Simulation summary

1. monoclinic Zn2CdMgO4 (space group Pc), temperature: 900, bands: hse06, carriers: electrons, doping: 19: strained cells' stresses (r2SCAN) P-wave modulus (AMSET input) 179 GPa
2. tetragonal CoMn8 (001) (space group I4/mmm): r2SCAN surface energy per unit area 1.74 J/m2
3. W3Sn (space group Pm-3n): G0W0 from r2SCAN G0W0 quasiparticle lifetime of electrons 2 eV above the Fermi level 8.9 fs, G0W0 electron inelastic mean free path at 2 eV 3.0 nm, G0W0 electron inelastic mean free path at 5 eV 0.98 nm, quasihole lifetime at 2 eV from one-shot GW 13.7 fs, hole IMFP at 2 eV (G0W0) 4.0 nm
4. triclinic W2Bi3AsO12 (space group P1): HSE06 calculated Eg^dir 3.57 eV